First-principles data

cubic LiHfPtIn (F-43m, #216) by HSE06 => lowest optical phonon at the zone centre (negative if imaginary) 138.9 cm⁻¹
trigonal KPdO6Br (P312, #149) by optB88-vdW => volume 15 Å³/atom
rhombohedral NaDyS2 (R-3m, #166), +2% biaxial strain in the (11-20) plane, other dimensions held by PBEsol => calculated band gap 0.0 eV
triclinic Rb2LuGaBr5Cl (P1, #1) by r2SCAN => volume 35 Å³/atom
Hg2At3Br (Cm) by PET-MAD-S 1.6+D3(BJ) (machine-learned potential) => energy of formation -0.5 eV/atom
rhombohedral Ag2Cu3Al3 (R32, #155) by PET-OMAD-S (machine-learned potential) => volume 14 Å³/atom
HfPtPd2 (P4/mmm) by vdW-DF2 (remark: without LO-TO splitting) => top optical phonon 173 cm-1
tetragonal Li5PS (P4/mmm, #123) by MACE-MPA-0 (machine-learned potential) => energy of formation -0.9 eV/atom
trigonal InAl5P6 (P3m1, #156) by PET-OMat-S (machine-learned potential) => elastic constant C44 36.41 GPa, Poisson's ratio (Hill average) 0.265, Vickers hardness (empirical estimate) 6.462 GPa, longitudinal speed of sound in a polycrystal 6.944 km/s, transverse speed of sound in a polycrystal 3.928 km/s, elastic Debye temperature 466.1 K
monoclinic Ti2Ni3 (C2/m, #12) by PBEsol => bulk modulus 182 GPa
hexagonal Mg6Se5S (P-62m, #189) by PBEsol => volume 20 Å³/atom
tetragonal FeIr2Rh (I-4m2, #119), at 6 GPa by HSE06 => density of states within about 0.2 eV of the Fermi level 0.442 states/eV per atom, spin polarisation near the Fermi level 5.51 %, largest spin moment on one atom 3.584 μB
orthorhombic K4GaB3C4 (Imm2, #44) by PBEsol => calculated band gap 0.0 eV
orthorhombic MgSn2As2 (Cmc2_1, #36) by PBEsol => lowest optical phonon at the zone centre (negative if imaginary) 43.79 cm⁻¹
tetragonal In5P4Sb (I-4m2, #119) by BEEF-vdW => energy of formation -0.2 eV/atom
rhombohedral Be3Zn2SeTe4 (R3m, #160) by r2SCAN => energy of formation -0.6 eV/atom
CrMn2Ga (Fm-3m), -1.2% biaxial strain in the (001) plane by PBEsol (remark: doubtful) => volume 11 Å³/atom
cubic Cs2ScO6Cl (Fm-3m, #225) by PBEsol => calculated smallest direct gap 0.211 eV
orthorhombic AuPd2 (Immm, #71) by r2SCAN => volume 16 Å³/atom
orthorhombic MoPt3 (Pmmn, #59), -0.8% biaxial strain in the (100) plane by PBEsol => volume 15 Å³/atom
orthorhombic TiTaCo2Si2 (Amm2, #38) by PBEsol => bulk modulus 200 GPa
tetragonal Sr4Sb2O (I4mm, #107), +2% uniaxial strain along [001] by PBEsol => energy relative to the unstrained cell 1.694 meV/atom, uniaxial stress, positive in tension 0.929 GPa
tetragonal Sr2ZrTiN4 (P4mm, #99) by r2SCAN => calculated smallest direct gap 1.279 eV
tetragonal PdNiGe (P4/nmm, #129) by PBEsol => lowest optical phonon at the zone centre (negative if imaginary) 100.5 cm⁻¹
tetragonal PtNiCuAl3 (P4mm, #99) by WC => density of states within about 0.2 eV of the Fermi level 0.302 states/eV per atom
Mg2GeO4 (Imma), at 4 GPa by PBEsol => static permittivity 8
monoclinic BaSr5Ni2O8 (C2, #5) by rigid-ion Morse (force field) => highest zone-centre vibration of the computed cell 658.4 cm⁻¹, energy of mixing from Ba3NiO4 and Sr3NiO4 in the R-3c structure 6.603 meV/atom
B1 magnesium sulfide by HSE06+BSE => refractive index at 589 nm with excitons 2.568; vs measured: refractive index 2.271 (B1, at 589 nm)
MgZnS2 (Pna21) by r2SCAN => lattice constant a 6.775 Å, lattice constant b 7.841 Å, lattice constant c 6.362 Å, density 3.023 g/cm³, mean distance to the nearest neighbour 2.364 Å, mean distance from S to its 4 nearest neighbours 2.395 Å
YZrP2 (P4/mmm) by OFR2 => energy of formation -1.6 eV/atom
monoclinic Ag3CuAl2 (Pm, #6) by PBEsol => mean distance from the Ag site to its first shell of neighbours 2.828 Å
trigonal CV2 (P-3m1, #164), +1.2% uniaxial strain along [11-20] by LDA (remark: doubtful: the cells may differ in a second way, such as a distortion that only some of them made, so their differences needn't come from the stated change; without LO-TO splitting) => top optical phonon 759 cm-1